- HfSiC2 [Cmc21], neutral C vacancy (next to 3 Hf and 1 Si), under +1.5% of biaxial strain in the (10-10) plane (on the ordered crystal's own axes), 32-atom cell, from the pure elements: r2SCAN+D3(BJ) (remark: doubtful: it includes the strain energy of another functional's geometry) formation energy 1.75 eV
- bcc elemental iron, (110) face, t_film = 9.9 Å: r2SCAN γ_surf 2.52 J/m2 [measured: Fe (δ, Im-3m): mean surface energy 1.91 J/m² (at melting point, in argon, zero creep)]
- ZrSn₂S₆ [No. 12], 2D sheet, layer count 1: rev-vdW-DF2 CBM effective mass 0.65 mₑ
- CoAs (cobalt monoarsenide) [No. 62], (010) face, t_film = 3.5 Å: PBE magnetization M 0.01 μ_B/atom